DFT results

r2SCAN ΔSCF on r2SCAN+rVV10 geometries gives a C atom (in a molecule with no bond to the surface; bonded to H and 2 C; one of 2 alike) of intact adsorbed pyrrole on amorphous HfO₂ surface at a coverage of 6.7 OH per nm² (coverage 0.84 per nm²) (remark: not checked against measurements; one small patch, and a learned potential made the glass) a core-level C 1s binding-energy shift (relative to C bonded to H and 2 C in gaseous pyrrole) of -0.81 eV, an initial-state part of the C 1s shift (relative to C bonded to H and 2 C in gaseous pyrrole) of 0.51 eV and a final-state (screening) part of the C 1s shift (relative to C bonded to H and 2 C in gaseous pyrrole) of -1.32 eV.
HSE06 ΔSCF predicts that an added C atom (bonded to 4 C at 1.66 to 1.73 Å; 2.0 Å into the 4H-SiC from the interface) at C on Si's site (charge 0; 2.0 Å into the 4H-SiC from the interface) in a stack of SiO₂-covered 4H-SiC(11̄00) (remark: atoms' shifts narrowly missed their lab check; one small model of the interface) has a shift in the carbon 1s core-electron binding energy from its mean inside the pristine 4H-SiC of 3.73 eV.